DFT results

When C substituting for N (site 2 of 2) in beta-Si3N4 (space group P63/m) (12.5% C) is calculated with PBEsol, the lattice constant a is 7.653 Å, the lattice constant c is 2.949 Å, the mean distance from the doped site to its 3 nearest neighbours is 1.799 Å and the change in volume per atom is 2.654 %. We ran LDA on Ba₃KO₉Ru₂ (space group P6₃/mmc) and found that its largest spin moment on one atom is 1.432 μB. When a sheet of AuHO2 (space group Pmn21) (2 layers) is calculated with HSE06@PBE, the computed band gap is 3.0 eV. We ran r2SCAN on the (100) Ge₂MoSi₄W₂ surface (space group Fmm2) (slab thickness = 9.2 Å) and found that its density of states within about 0.2 eV of the Fermi level is 0.492 states/eV per atom.